{"formula": "orthorhombic HfFe6Ge6", "sg": "Immm, No. 71", "xc": "r2SCAN meta-GGA", "net magnetic moment μ [μ_B/atom]": 0.00}
{"formula": "CaMnSbO6", "sg": "P-31c", "xc": "r²SCAN+U", "shear modulus [GPa]": 46.4, "Young's modulus [GPa]": 122, "Poisson coefficient": 0.32, "mass per unit volume [g/cm³]": 4.62, "bulk modulus [GPa]": 98.7, "universal anisotropic index": 0.72}
{"formula": "monoclinic NaLiPbSe2", "sg": "C2/m, No. 12", "xc": "r²SCAN+rVV10", "magnitude of the Li quadrupole coupling constant [MHz]": 0.033, "highest NQR transition frequency for Li [MHz]": 0.017, "electric field gradient Vzz at Pb [×10²¹ V/m²]": -14.0, "asymmetry parameter of the electric field gradient at Pb": 0.52}
{"formula": "triclinic C3H7ClN8", "sg": "P-1, No. 2", "xc": "r²SCAN+rVV10 shifted to the HSE06 gap", "refractive index in the long-wavelength limit": 1.76, "high-frequency dielectric constant": 3.08, "index of refraction at 589 nm": 1.79, "birefringence Δn at long wavelengths": 0.366, "optical anisotropy Δn (589 nm)": 0.397, "Abbe's number": 34}
{"formula": "monoclinic CdZn2F6", "sg": "C2/m, No. 12", "xc": "HSE06 hybrid DFT", "computed lowest direct bandgap [eV]": 6.01, "computed band gap in the presence of spin-orbit coupling [eV]": 5.51}
{"formula": "MgZnS2", "sg": "Cm", "xc": "r2SCAN meta-GGA", "elastic constant C46 [GPa]": -1.1}
{"formula": "orthorhombic Zr3SnC", "sg": "Cmcm, No. 63", "xc": "r2SCAN meta-GGA", "volume per atom [Å³ per atom]": 19.0}
{"formula": "tetragonal MgCoRh2C", "sg": "P4/mmm, No. 123", "xc": "r2SCAN meta-GGA", "⟨V_Bader⟩(Mg) [Å³]": 5.4, "⟨V_Bader⟩(Co) [Å³]": 12.4, "⟨V_Bader⟩(Rh) [Å³]": 18.4, "⟨V_Bader⟩(C) [Å³]": 7.6}
{"formula": "K2InPuO6", "sg": "Fm-3m", "xc": "r²SCAN shifted to the HSE06 gap", "refractive index in the long-wavelength limit": 2.24, "high-frequency dielectric constant": 5.00, "index of refraction at 589 nm": 2.43, "Abbe's number": 5.9, "direct absorption onset at α = 1 μm⁻¹ [eV]": 2.87, "computed absorption threshold measured from the band-gap energy [eV]": 0.10}
{"formula": "Cs2Pu3O8(SeO3)2", "sg": "P-1", "xc": "r²SCAN+U", "volume per atom [Å³ per atom]": 19.3}
{"formula": "triclinic Ca2CoRhO6", "sg": "P-1, No. 2", "xc": "r²SCAN+U", "elastic constant C11 [GPa]": 242, "elastic constant C12 [GPa]": 141, "elastic constant C13 [GPa]": 129, "elastic constant C22 [GPa]": 250, "elastic constant C23 [GPa]": 129, "elastic constant C33 [GPa]": 245}
{"formula": "orthorhombic CsNaTiF6", "sg": "Pbcm, No. 57", "xc": "HSE06 hybrid DFT", "computed E_gap [eV]": 7.06}
{"formula": "monoclinic Tl3AgNp2S6", "sg": "C2/m, No. 12", "xc": "r²SCAN+rVV10", "effective mass of electrons [m_0]": 19.00}
{"formula": "monoclinic LiBa2OsN4", "sg": "P2_1/m, No. 11", "xc": "r2SCAN meta-GGA", "(ρλ)_max (worst transport axis) [×10⁻¹⁶ Ω m²]": 363}
{"formula": "rhombohedral La8Bi4SbTe3", "sg": "R-3m, No. 166", "xc": "r²SCAN+rVV10", "reflectance at 450 nm [%]": 36, "reflectance at 550 nm [%]": 35, "reflectance at 633 nm [%]": 34, "reflectance at 650 nm [%]": 33}
{"formula": "cubic HfCrRuAl", "sg": "F-43m, No. 216", "xc": "r2SCAN meta-GGA", "net magnetic moment μ [μ_B/atom]": 0.75}
{"formula": "Co2HfGa", "sg": "P4/mmm", "xc": "r2SCAN meta-GGA", "volume per atom [Å³ per atom]": 13.6}
{"formula": "tetragonal Y2Sc2Ge2O", "sg": "I4/mmm, No. 139", "xc": "r2SCAN meta-GGA", "logarithmic derivative of the magnetic moment with respect to volume": 0.44, "bulk modulus [GPa]": 96.3}
{"formula": "C11H12N2O3S", "sg": "P-1", "xc": "r²SCAN+rVV10", "energy separation between the two highest valence bands [eV]": 0.00}
{"formula": "trigonal RbAgZrBr6", "sg": "P-31c, No. 163", "xc": "r²SCAN+rVV10", "in-plane (ab) hole effective mass [m_0]": 7.0}
{"formula": "NaEuS2", "sg": "R-3m", "xc": "r2SCAN meta-GGA", "⟨V_Bader⟩(Na) [Å³]": 9.6, "⟨V_Bader⟩(Eu) [Å³]": 17.8, "⟨V_Bader⟩(S) [Å³]": 34.0}
{"formula": "Sr2GeN2", "sg": "Cmce", "xc": "r2SCAN meta-GGA", "interband contribution to ε2 at 0.5 eV": 17, "interband contribution to ε2 at 0.75 eV": 6.0, "interband contribution to ε2 at 1 eV": 2.0, "interband contribution to ε2 at 1.25 eV": 0.71, "interband contribution to ε2 at 1.5 eV": 0.85, "interband contribution to ε2 at 2 eV": 1.9}
{"formula": "monoclinic FeIn2Cl8", "sg": "C2/m, No. 12", "xc": "HSE06 hybrid DFT", "computed E_gap [eV]": 3.42}
{"formula": "monoclinic LaZrTa3O11", "sg": "C2, No. 5", "xc": "r2SCAN meta-GGA", "⟨V_Bader⟩(La) [Å³]": 19.0, "⟨V_Bader⟩(Zr) [Å³]": 9.8, "⟨V_Bader⟩(Ta) [Å³]": 9.0, "⟨V_Bader⟩(O) [Å³]": 13.8}
{"formula": "orthorhombic (SOF3)(AsF6)", "sg": "Pnma, No. 62", "xc": "r²SCAN+rVV10 shifted to the HSE06 gap", "refractive index n along [100] at λ = 589 nm": 1.43, "refractive index nb at 589 nm": 1.41, "RI at 589 nm (along c)": 1.43}
{"formula": "monoclinic LaFeZn11", "sg": "C2/m, No. 12", "xc": "r2SCAN meta-GGA", "3d orbital population per Zn atom (occupied states)": 10, "occupied Zn 3d band center relative to the Fermi level [eV]": -7.64}
{"formula": "hexagonal Nb4InC2N", "sg": "P-6m2, No. 187", "xc": "r2SCAN meta-GGA", "unscreened Drude plasma frequency ħω_p [eV]": 4.37, "lowest of the three principal unscreened plasma energies [eV]": 2.64, "position of the lowest plasmon resonance [eV]": 17.62, "total solar absorptance of an opaque surface [%]": 45, "visible light transmission (VLT) through a 10 nm film [%]": 22, "hyperbolic spectral bandwidth Δ(ħω) [eV]": 0.00}
{"formula": "monoclinic YbCuW2O8", "sg": "P2/c, No. 13", "xc": "r2SCAN meta-GGA", "logarithmic derivative of the magnetic moment with respect to volume": -0.44, "bulk modulus [GPa]": 102}
{"formula": "BaYAgSeS2", "sg": "Cmcm", "xc": "r²SCAN+rVV10", "distance between the nearest silver and sulfur atoms [Å]": 2.50, "distance between the nearest silver and selenium atoms [Å]": 2.62, "distance between the nearest yttrium and sulfur atoms [Å]": 2.81, "distance between the nearest barium and selenium atoms [Å]": 3.18}
{"formula": "monoclinic Mg3Hf2ZrN6", "sg": "C2/m, No. 12", "xc": "HSE06 hybrid DFT", "computed lowest direct bandgap [eV]": 2.73, "computed band gap in the presence of spin-orbit coupling [eV]": 2.09, "computed lowest direct energy gap with spin–orbit effects [eV]": 2.74}
{"formula": "monoclinic Hf3Ni3PdAs4", "sg": "Pm, No. 6", "xc": "r2SCAN meta-GGA", "heat of formation [eV atom⁻¹]": -0.79}
{"formula": "triclinic Mn2Pd6Sn", "sg": "P-1, No. 2", "xc": "r2SCAN meta-GGA", "volume per atom [Å³ per atom]": 15.4}